[r2SCAN+rVV10] AcRb3Te6U2 (C2/m): magnetic moment = 0.5 μB per atom
[r2SCAN+U] Cl6LiNa2Ti (P1): magnetic moment = 0.1 μB per atom
[DFT-r2SCAN] CuY8 (P-62m): magnetic moment = 0.0 μB per atom
[r2SCAN+U] F6LiMoSr (P312): magnetic moment = 0.3 μB per atom
[r2SCAN+U+rVV10] Br6CrMg2 (C2/m): magnetic moment = 0.0 μB per atom
[r2SCAN+rVV10] Br8RbTl2V (P2/m): magnetic moment = 0.0 μB per atom
[r2SCAN+U] Co4O8Zn (C2/m): magnetic moment = 0.0 μB per atom
[DFT-r2SCAN] FeGeLa (P4/nmm): magnetic moment = 0.0 μB per atom